| Formula | Space group | Theory | L* | Color coordinate a* | b* value | C* value in CIELAB color space |
|---|---|---|---|---|---|---|
| AuFe₄Ti | F4̄3m | r²SCAN | 81 | 0.00 | 4 | 4 |
| Zr3RhAu2Al3 | P-62m | r²SCAN | 75 | 3 | -2 | 3 |